Calculated properties

compound, symmetry, functional, remark, energy relative to the ordered I212121 structure [meV per atom]
SnSSe, No. 7, MS2, doubtful: it includes the strain energy of another functional's geometry, 0.945
GeSSe, No. 9, PBEsol, -, -0.105
SnSi3Ge4, P-4m2, PBEsol, -, 7.640
ordered Si0.5Ge0.5, No. 51, PBEsol, -, 1.565